At the r²SCAN level, tetragonal Tc3FeGa4 in P4/mmm (remark: the magnetic order is undecided) shows a net magnetic moment of 0.72 μB/atom.